Computed values

As measured, Te (P3121) at ambient pressure has a band gap of 0.34 eV (300 K). Te [Pm-3m, No. 221] (under 3 GPa) was studied in vdW-DF3-opt2, where its calculated E_g equals 0.00 eV.
Within MACE-MPA-0 (machine-learned potential), hemusite (MoSnCu6S8) is found to have a bulk modulus B of 55 GPa.